First-principles data

We ran HSE06 hybrid DFT on Al2 Rh1 Ru2 Ta1 (space group P4mm) and found that its V/N is 14.2 Å^3/atom. When Al1 Bi1 In1 Sb1 (space group Pmm2) (-2.4% equibiaxial strain in (010)) is calculated with PET-OMAD-S+D3(BJ) (machine-learned potential), the V/N is 31.1 Å^3/atom. We ran DFT (PBEsol) on B4 Hf3 (space group Immm) and found that its V/N is 11.4 Å^3/atom. When C1 In1 Mo1 Ti1 (space group P63mc) is calculated with TM, the V/N is 14.5 Å^3/atom. We ran SCAN on Mo1 Se2 (space group P42/mnm) and found that its V/N is 21.3 Å^3/atom. We ran MS2 on Ba1 Ca1 O6 Sn1 Ti1 (space group F-43m) and found that its V/N is 12.9 Å^3/atom. We ran r2SCAN+rVV10+SOC on Br6 K2 Th1 (space group P-31m) (uniaxial strain ∥ [11-20]: -2%) and found that its V/N is 39.1 Å^3/atom. We ran r2SCAN meta-GGA on Mg4 Se3 Te1 (space group Cm) (uniaxial strain ∥ [010]: -1%) and found that its V/N is 28.0 Å^3/atom.